Simulation summary

wurtzite GaN, Be–Fe complex (Be_{Ga}–Fe_{Ga}), spin-5/2 center with charge -1 and roughly C1 symmetry
functional: hybrid DFT (HSE06)
net unpaired spin on all beryllium atoms combined: 0.01 electrons
net unpaired spin on all iron atoms combined: 4.13 electrons
net unpaired spin on all gallium atoms combined: 0.10 electrons
net unpaired spin on all nitrogen atoms combined: 0.76 electrons

monoclinic Ga2O3, Be–Mg complex (Be_{Ga}–Mg_{Ga}), -1 charge state, spin-1/2, at Ga sites with 4 and 6 O neighbors at average distances of 1.84 and 2.00 Å respectively, near-C1 symmetry
functional: hybrid DFT (HSE06)
net unpaired spin on all beryllium atoms combined: -0.01 electrons
net unpaired spin on all gallium atoms combined: -0.01 electrons
net unpaired spin on all magnesium atoms combined: 0.00 electrons
net unpaired spin on all oxygen atoms combined: 1.03 electrons

4H-SiC (space group P6_3mc, No. 186), Be–Sc complex (Be_{Si}–Sc_{Si}), 4H polytype, Si(h) and Si(k) sites, q = -2, S = 1/2, symmetry ~Cs
functional: hybrid DFT (HSE06)
net unpaired spin on all beryllium atoms combined: 0.01 electrons
net unpaired spin on all carbon atoms combined: 0.85 electrons
net unpaired spin on all scandium atoms combined: 0.10 electrons
net unpaired spin on all silicon atoms combined: 0.04 electrons